Simulation summary

Q: What does r2SCAN+rVV10 give for a bilayer of GaSe-type In2SSe (S-In-In-Se from the bottom) on GaSe-type In2SSe (Se-In-In-S from the bottom) with its upper layer shifted 5/12 of the cell's long diagonal from AbbA AccA stacking (sites lettered from the bottom, anions in capitals, AbbA BaaB is at 1/3) (remark: not checked against measurements)?
A: The ΔE w.r.t. AbbA BaaB stacking is 12.64 meV per unit cell and the vertical separation between the closest atomic planes of neighboring layers is 3.080 Å.

Q: What does optB86b-vdW give for an antiparallel bilayer of GaSe-type AlS in AbbA AccA stacking (stacking sequence read from the bottom up, capital letters denote anions) (remark: not checked against measurements)?
A: The ΔE w.r.t. AbbA BaaB stacking is 59.51 meV per unit cell and the vertical separation between the closest atomic planes of neighboring layers is 3.717 Å.

Task: estimate the rev-vdW-DF2 result for a bilayer of GaSe-type GaInSe2 (Se-In-Ga-Se from the bottom) on GaSe-type GaInSe2 (Se-Ga-In-Se from the bottom) midway between AbbA BaaB and AbbA CbbC stacking (stacking sequence read from the bottom up, capital letters denote anions) (remark: not checked against measurements; sensitive to the choice of valence shells).
Answer: ΔE w.r.t. AbbA BaaB stacking 14.53 meV per unit cell and vertical separation between the closest atomic planes of neighboring layers 3.202 Å

Task: estimate the rev-vdW-DF2 result for a bilayer of GaSe-type GaInS2 (S-In-Ga-S from the bottom) on GaSe-type GaInS2 (S-Ga-In-S from the bottom) in AbbA CbbC stacking (sites lettered from the bottom, anions in capitals) (remark: not checked against measurements).
Answer: ΔE w.r.t. AbbA BaaB stacking 1.16 meV per unit cell, vertical separation between the closest atomic planes of neighboring layers 2.984 Å, interlayer shear mode frequency in the rigid-layer approximation 14.9 cm⁻¹ and rigid-layer LBM frequency 26.9 cm⁻¹

Task: estimate the rev-vdW-DF2 result for a bilayer of GaSe-type In2SeTe (Se-In-In-Te from the bottom) in AbbA CbbC stacking (sites lettered from the bottom, anions in capitals) (remark: not checked against measurements; sensitive to the choice of valence shells).
Answer: ΔE w.r.t. AbbA BaaB stacking -12.61 meV per unit cell and vertical separation between the closest atomic planes of neighboring layers 3.030 Å

Task: estimate the optB86b-vdW result for a bilayer of GaSe-type In2SSe (S-In-In-Se from the bottom) on InSe in AbbA AccA stacking (stacking listed bottom to top, anions in uppercase, layers strained to a common in-plane lattice constant) (remark: not checked against measurements; sensitive to the choice of valence shells).
Answer: ΔE w.r.t. AbbA BaaB stacking 89.47 meV per unit cell and vertical separation between the closest atomic planes of neighboring layers 3.722 Å

Task: estimate the HSE06-D3(BJ) on r2SCAN+rVV10 geometries result for a bilayer of GaSe-type Ga2SSe (Se-Ga-Ga-S from the bottom) on GaSe-type Ga2SSe (S-Ga-Ga-Se from the bottom) midway between AbbA BaaB and AbbA CbbC stacking (sites lettered from the bottom, anions in capitals) (remark: not checked against measurements; sensitive to the layer spacing, which this method didn't relax).
Answer: ΔE w.r.t. AbbA BaaB stacking 18.62 meV per unit cell